- 2H-lanthanum dibromide in P6<sub>3</sub>/mmc: r2SCAN+rVV10 mean Bader charge (La) 1.43 e, mean Bader charge (Br) -0.71 e